Calculated properties

formula	symmetry	functional	remark	energy of mixing from HgSbO2I and HgPO2I in the P21/m structure [meV/atom]
Hg₂SbPO₄I₂	Pm	rVV10	doubtful: the cell and its end members may not have kept one structure	19.22